MgMnPb (P4/nmm) | r2SCAN meta-GGA | calculated band gap E_g 0.0 eV
Cu5Ta2S8 (I-42m) | r2SCAN+rVV10 | calculated band gap E_g 0.0 eV
GdBi (Fm-3m) | HSE06 hybrid DFT | calculated band gap E_g 0.0 eV
HfAg (P4/nmm), treated as non-magnetic | r2SCAN meta-GGA | calculated band gap E_g 0.0 eV